4H-SiC in P63mc, Re on Si's site, 4H polytype, charge +1, spin 1, on the quasi-cubic site of Si, about C3v symmetry, nucleus: C with 3 Si at 1.90 to 1.91 Å and 1 Re at 1.99 Å, 1.99 Å from the atom with the most spin by DD-PBE0 on HSE06 geometries → isotropic ¹³C hyperfine coupling constant -13.1 MHz, ¹³C anisotropic hyperfine parameter b (A∥ = a + 2b) -0.94 MHz, spin density integrated over the atom's Voronoi cell 0.056 electrons
diamond (carbon), W at a substitutional site (WC), charge 0, spin 1, about Td symmetry, nucleus: C with 4 C at 1.54 Å, 3.57 Å from the atom with the most spin, mean of 6 alike by PBEsol on HSE06 geometries → isotropic ¹³C hyperfine coupling constant -0.08 MHz, ¹³C anisotropic hyperfine parameter b (A∥ = a + 2b) 0.42 MHz, spin density integrated over the atom's Voronoi cell 0.000 electrons